DFT results

formula; case; functional; remark; lower limit of log10 of the uptake rate on Ru(0001) over that on fluorinated Si3N4 (250 °C); lower limit of log10 of the uptake rate on Ru(0001) over that on fluorinated Si3N4 (350 °C); upper limit of log10 of the uptake rate on Ru(0001) over that on fluorinated Si3N4 (250 °C); upper limit of log10 of the uptake rate on Ru(0001) over that on fluorinated Si3N4 (350 °C)
bare Ru(0001) versus amorphous Si3N4 with 4.3 F and 4.3 NH per nm²; "initial uptake of tricarbonyl(trimethylenemethane)ruthenium after the inhibitor (dimethylamino)trimethylsilane (100 Pa; a layer with a one-molecule gap in each cell wherever it stays), precursor at 10 Pa"; transition-state theory on optB88-vdW//r2SCAN+rVV10 (no better than guessing on published processes); "r2SCAN+rVV10 missed its lab check on sticking probabilities; first steps on ideal surfaces, not a film's selectivity; one patch of a glass that a learned potential made; the limits are for a further step that takes 1 s or no time; the slab has a lower form; this approach missed its lab check on selectivity; uptake on Ru(0001) may be too high; uptake on fluorinated Si3N4 may be too low"; 10.9; 9.9; 13.4; 12.7